Task: estimate the r²SCAN on HSE06 geometries result for a Zr interstitial in monoclinic ZrO2 in P2_1/c, monoclinic (charge +3, spin 1/2, about C1 symmetry, nucleus: Zr with 7 O at 2.01 to 2.26 Å, 2.96 Å from the atom with the most spin) (remark: hardly checked against measurements for such a metal; much of the isotropic part may be the PAW potential's error; the isotropic part is numerically unsure by about 3 MHz; the orbital term is left out, and may be large; the isotropic part lacks core polarization; in a test radical the isotropic part was over 25% off the all-electron value).
Answer: ⁹¹Zr isotropic hyperfine coupling constant 5.09 MHz

Q: What does DD-PBE0 on HSE06 geometries give for La replacing Zr in ordered Hf0.5Zr0.5O2 in Pc, monoclinic (polar orthorhombic phase, Hf and Zr in alternate (001) planes, charge +2, spin 3/2, about C1 symmetry, nucleus: Zr with 7 O at 2.01 to 2.26 Å, 2.2 Å from the atom with the most spin) (remark: a lower, rearranged state exists; the ground state is unsure; the defect's images may have set the spin's place; the isotropic part is numerically unsure by about 3 MHz; the isotropic part lacks core polarization)?
A: The ⁹¹Zr isotropic hyperfine coupling constant is 5.42 MHz.